[HSE] Hf3GeO8 [I-42m, tetragonal]: mass density = 9.439 g/cm^3, mean NN distance = 1.936 Å, length of lattice vector a = 4.984 Å, length of lattice vector c = 10.43 Å, mean bond length between the Ge site and its 4 nearest neighbours = 1.772 Å
[r2SCAN+D3(BJ)] Sn4S5Se2Te [P3m1, trigonal], -0.75% uniaxial strain along [11-20]: N(E) within ~0.4 eV of EF = 0.139 states/eV per atom, strain-induced change in total energy = 0.490 meV/atom, uniaxial stress (tension positive) = -0.762 GPa